When PaAuNaTe<sub>3</sub> (P2<sub>1</sub>/m, no. 11) is calculated with r2SCAN+rVV10, the largest on-site spin moment (sphere-integrated) is 1.03 μB.